First-principles data

surface reaction AlF2_ads → AlF_ads + F_ads on single-crystal Rh(111) / r²SCAN+rVV10//rev-vdW-DF2 (remark: this method puts whole depositions too far uphill; the slab's lower magnetic state isn't used) / reaction energy relative to isolated adsorbed species, without coadsorbate interactions: 1.01 eV
surface step CH3CH* + O* → CH3C* + OH* on the (321) face of molybdenum / RPBE//rev-vdW-DF2 (remark: not checked against measurements) / reaction energy relative to isolated adsorbed species, without coadsorbate interactions: -0.03 eV
a-SiO2 (4.1 OH/nm²), reaction O-H* + Ru(C6H6)(chd) → O-Ru(chd)(C6H6·H)* (Ru(C6H6)(chd) = (benzene)(1,3-cyclohexadiene)ruthenium), 1.45 nm² supercell / rev-vdW-DF2//r²SCAN+rVV10 (remark: not checked against measurements; one patch of a glass that a learned potential made; the slab has a lower form) / adsorbed-product state energy with respect to the isolated reactants: -0.14 eV
pristine Ru(0001), reaction [C2H5S]* + HfCl4 → Cl* + [C2H5S]HfCl3 at a full inhibitor layer of ethanethiol (bound by EtSH → C2H5S* + ½ H2; 6.3 per nm²), less one molecule per cell,, 1.57 nm² supercell / rev-vdW-DF2//r²SCAN+rVV10 (remark: not checked against measurements) / reaction energy from the separated reactants to the separated products: 1.27 eV
pristine Cu(111), reaction RuO4 → RuO3* + O* at a full inhibitor layer of diethyl sulfide (bound by Et2S → C4H9S* + ½ H2; 2.7 per nm²), 1.48 nm² supercell / r²SCAN+rVV10 (remark: not checked against measurements; the inhibitors move aside, over an unknown barrier) / adsorbed-product state energy with respect to the isolated reactants: -3.32 eV
reaction SiH2CH3* → CH3* + SiH2* on Ru/Si-terminated CsCl-type RuSi(110) / r²SCAN+rVV10//rev-vdW-DF2 (remark: not checked against measurements) / reaction energy relative to isolated adsorbed species, without coadsorbate interactions: 1.11 eV
a-Al2O3 (7.2 OH/nm²), reaction O-H* + Ru(EtCp)2 → O-Ru(EtCp)* + EtCpH (Ru(EtCp)2 = bis(ethylcyclopentadienyl)ruthenium) at a full inhibitor layer of (dimethylamino)trimethylsilane (bound by SiMe3(NMe2) + H* → SiC3H9* + C2H7N; 2.7 per nm²), less one molecule per cell,, 1.11 nm² supercell / HSE06-D3(BJ)//r²SCAN+rVV10 (remark: not checked against measurements; one patch of a glass that a learned potential made; the slab has a lower form) / adsorbed-product state energy with respect to the isolated reactants: 0.79 eV / reaction energy from the separated reactants to the separated products: 2.08 eV
dissociation of Mo(HF)N* into MoN* and HF* on Mo/N-terminated β-Mo2N(001) / optB88-vdW//rev-vdW-DF2 (remark: this method puts whole depositions too far uphill) / reaction energy relative to isolated adsorbed species, without coadsorbate interactions: 0.24 eV